Calculated properties

Formula	Space group	Case	Functional	Remark	Result
gaseous AlC12H32NOSi2, the monomer of Al2(CH2SiMe3)4(dmae)2 (CH2SiMe3 has SMILES C[Si](C)(C)[CH2-])	-	of the crystal in space group C2/c, Z = 2 (primitive cell), hypothetical packing adopted from the In analogue	rev-vdW-DF2	-	magnitude of the molecular dipole 5.87 D
GeCl₄ + CH₃CH(CH₃)OH → GeCl₃OCH(CH₃)₂ + HCl (gas-phase protonolysis)	-	-	PW6B95-D3(BJ)//ωB97X-D3(BJ)	the same calculation in ωB97M-V missed its lab check on activation energies	singlet TS enthalpy relative to isolated reactants (T = 298 K) 60.2 kJ mol⁻¹
clean α-Al₂O₃(0001) surface	-	surface Al atom (bonded to 3 O, and to Cl of the adsorbate; 0.5 Å above the adsorbate-free surface's top heavy atom) beside reacted WOCl4 (split into Cl2OW (on Al and O) and 2 × Cl (on Al)), adsorbed at a surface density of 0.73 × 10¹⁴ per cm²	PBEsol ΔSCF on r2SCAN+rVV10 geometries	its lab check passed, but had no case like this; other products may be lower	XPS chemical shift of Al 2p3/2 from the substrate component -0.57 eV
quartz (silicon(IV) oxide)	P3₂21, trigonal	C_Si-Kᵢ, charge 0, spin 1/2, about C1 symmetry, nucleus: Si with 4 O at 1.60 to 1.62 Å, 2.86 Å from the atom with the most spin	DD-PBE0 on HSE06 geometries	the isotropic part lacks core polarization	²⁹Si isotropic hyperfine coupling constant -36.6 MHz; b(²⁹Si) (A∥ = a + 2b) -3.09 MHz